Ta2AlC (P63/mmc), Zn migration by the vacancy mechanism, on Al's site, paired with a vacancy of Al
functional: r²SCAN
Zn magnetic moment in the lowest-energy configuration: 0 Bohr magnetons
ground-state relaxation volume: -0.9 Å3
nearest zinc-tantalum separation in the lowest-energy state: 2.84 Å
nearest zinc-aluminum separation in the lowest-energy state: 3.06 Å